K4Pa3NpN8 [R-3m] by r²SCAN -> effective density of valence states at 300 K 1.4e+20 per cm³, distance to the next valence band of its spin 0.23 eV, distance to the valence top of the other spin 0.80 eV
Cu13Ge2 [P-1] by r²SCAN -> shear modulus 45.6 GPa, Young's modulus 124 GPa, Poisson ratio 0.36, density 8.99 g/cm³, hydrostatic bulk modulus 150 GPa, universal anisotropy index 2.0
Na8SnSb4 [Fd-3m], 119Sn Mössbauer spectrum by r²SCAN+rVV10 -> isomer shift against CaSnO3 or SnO2 (Sn) 1.77 mm/s, quadrupole splitting (Sn) 0.00 mm/s
AgScF5 [Immm] by r²SCAN -> density 3.85 g/cm³